| crystal | symmetry | system | functional | remark | activation energy of diffusion with equilibrium vacancies, referenced to N₂ [eV] |
|---|---|---|---|---|---|
| TiAlN₂ | No. 141 | vacancy-assisted beryllium migration, ordered compound, not a random alloy, X_N–V_N pair (X = migrating atom) | r2SCAN | this method missed its lab check; diffusion in real samples may be far faster | 5.94 |